* polar orthorhombic (Pca21) HfO2 with Sn on 6.25% of the cation sites, (111) film at 0% biaxial strain, one quasi-random Hf30Sn2O64 cell, uniform polarization reversal with the polar and spacer layers swapping roles: HSE06 on r2SCAN+rVV10 geometries calculated energy gap (at the transition state) 6.07 eV
* pristine (111) facet of Au, ordered monolayer of the phosphonic acid C4H11O3P (R-PO(OH)2 → RPO3* + H2, R = butyl), grafting density 4.58 molecules/nm², 1 per simulation cell: r2SCAN+rVV10 on rev-vdW-DF2 geometries (remark: this kind of calculation missed its lab check; such changes were mostly too negative; without the herringbone reconstruction) coating-induced work function change 0.29 eV
* nitrogen-doped polar orthorhombic HfO2 (space group Pca2_1), N on 3.12% of anion sites, compensating V_O on 1.56% of O sites, (001) film at -2% biaxial strain (Hf32O61N2 cell), homogeneous polar-to-reversed-polar path via tetragonal symmetry: r2SCAN+rVV10 (remark: not checked against measurements) activation barrier for ferroelectric switching 72.3 meV per formula unit, energy difference between the reversed and initial states at fixed dopant positions 17.3 meV per formula unit, spontaneous polarisation along c, taken as half the switched charge 55.7 μC/cm²
* H interstitial in amorphous In-Hf-Zn-O (In:Hf:Zn = 3:1:2), mean over samples, E_F = E_CBM, vs. ½H2: DD-PBE0 (remark: a learned potential made the glass; the activation energy is too high, to judge by measurements on In-Ga-Zn oxides) E_f + E_m (lowest formation energy, long-range migration barrier), q = +1 0.75 eV
* silicon (Fd-3m), Se substituting for Si at an undissociated 60° dislocation, Burgers vector 1/2⟨110⟩, line along ⟨110⟩, glide plane (111), core structure: glide set, with a 5/7 ring and its core atoms paired along the line, one defect per 15.4 Å of line: r²SCAN (remark: this method missed its lab check) dislocation binding energy for a Fermi level 0.21 eV above the valence band maximum, positive if attractive 1.12 eV, dislocation binding energy for a Fermi level 0.34 eV above the valence band maximum, positive if attractive 1.27 eV
* (0001) face of wurtzite-structure ZnO after hydroxylation, carrying 5.6 OH bridges per nm², In atom (in C2H7InNO; bonded to O and N, and to 2 O of the surface) of the adsorbed product of the step O-In(NMe2)2* + H2O → O-In(NMe2)(OH)* + HNMe2 (earlier: In(NMe2)3 monomer binds at O-H and loses NMe2 as HNMe2), surface coverage 0.92 nm⁻²: PBEsol ΔSCF on r2SCAN+rVV10 geometries (remark: its lab check passed, but had no case like this; the slab has an unscreened polarization field; the slab's own field lowers the top's lines by roughly 0.2 eV against the substrate's; its calibration, in a metal, may not carry over; the product may have lower forms) binding energy E_b of the indium 3d5/2 level with respect to the vacuum level of the surface without adsorbates (calibrated to one measured line) 447.41 eV
* wurtzite aluminum nitride (P6_3mc), zirconium–vacancy defect pair (Zr_{Al}–V_{Al}), +1 charge state, S = 3/2, symmetry close to Cs: DD-PBE0 on HSE06 geometries (remark: the ground state is unsure) N↑ − N↓ summed over all Al atoms 0.03 electrons, N↑ − N↓ summed over all N atoms 2.98 electrons, N↑ − N↓ summed over all Zr atoms -0.01 electrons
* clean β-Ga2O3(010) surface, Cl atom (in CH3AlCl; bonded to Al, and to Ga of the surface) of reacted AlMe2Cl (split into CH3AlCl (on Ga and O) and CH3 (on Ga)), surface coverage 0.73 nm⁻²: PBEsol ΔSCF on r2SCAN+rVV10 geometries (remark: not checked against measurements; the surface is metastable, as it has a lower form; other products may be lower) E_B(Cl 2p3/2) minus E_B of Cl bonded to Al in gaseous AlMe2Cl 0.45 eV